{"formula": "AgCuHgSnS4", "sg": "I-4, #82", "case": "+1.5% biaxial strain in the (100) plane, other dimensions held", "xc": "AM05", "calculated band gap [eV]": 0.00}